First-principles data

PBEsol gives Y2CaTe2Se2 in No. 10 an average bond length from Te to its 4 closest atoms of 3.087 Å and an average bond length from Se to its 4 closest atoms of 2.840 Å.